Si substituting for Al at the coincidence interface of NiAl(110) with two sheets of graphene (most stable site, one solute atom per 1.04 nm², matched at 9:20 surface cells, rotated by 30°, graphene strained by 0.8% and -1.2%) was studied in r2SCAN+rVV10 (remark: an idealized interface, with no sites tried inside the graphene), where its distance from the Si solute to the nearest Ni atom equals 2.38 Å, its distance from the Si solute to the nearest Al atom equals 2.86 Å, its net atomic charge of the Si solute (Bader) equals 0.03 e and its site volume of the Si solute from Voronoi tessellation equals 15.3 Å^3. Within r²SCAN, Si substituting for Al at the Σ9 (221)[11̄0] symmetric tilt grain boundary in CsCl-type NiAl (most stable site, one solute atom per 0.74 nm²) is found to have a distance from the Si solute to the nearest Ni atom of 2.26 Å, a distance from the Si solute to the nearest Al atom of 2.60 Å, a net atomic charge of the Si solute (Bader) of -0.09 e and a site volume of the Si solute from Voronoi tessellation of 12.2 Å^3.